DFT results

With r2SCAN, we obtain for TbRuSi (Pnma) a temperature coefficient of resistivity at 300 K of 0.37 % per K, an electrical resistivity at 77 K of 12 μΩ·cm, a resistivity of a 8 nm nanowire along the most favorable of the three axes at 300 K of 68 μΩ·cm, a current-weighted carrier mean free path ℓ (300 K) of 2.7 nm, a Drude scattering time τ at 300 K of 7.7 fs and an electronic thermal conductivity from the Wiedemann–Franz law at 300 K of 9.7 W m-1 K-1.

With r2SCAN, we obtain for ordered Hf0.5Ti0.5N (R-3m) a temperature coefficient of resistivity at 300 K of 0.41 % per K, an electrical resistivity at 77 K of 2.4 μΩ·cm, a resistivity of a 8 nm nanowire along the most favorable of the three axes at 300 K of 29 μΩ·cm, a current-weighted carrier mean free path ℓ (300 K) of 3.5 nm, a Drude scattering time τ at 300 K of 4.4 fs and an electronic thermal conductivity from the Wiedemann–Franz law at 300 K of 33 W m-1 K-1.

Calculations on Pd5ScAs (P4/mmm) with r2SCAN yield a temperature coefficient of resistivity at 300 K of 0.36 % per K, an electrical resistivity at 77 K of 2.9 μΩ·cm, a resistivity of a 8 nm nanowire along the most favorable of the three axes at 300 K of 49 μΩ·cm, a current-weighted carrier mean free path ℓ (300 K) of 24 nm, a Drude scattering time τ at 300 K of 30 fs and an electronic thermal conductivity from the Wiedemann–Franz law at 300 K of 43 W m-1 K-1.

With r2SCAN, we obtain for Y2VRu3 (P63/mmc) a temperature coefficient of resistivity at 300 K of 0.35 % per K, an electrical resistivity at 77 K of 18 μΩ·cm, a resistivity of a 8 nm nanowire along the most favorable of the three axes at 300 K of 120 μΩ·cm, a current-weighted carrier mean free path ℓ (300 K) of 3.3 nm, a Drude scattering time τ at 300 K of 6.9 fs and an electronic thermal conductivity from the Wiedemann–Franz law at 300 K of 7.3 W m-1 K-1.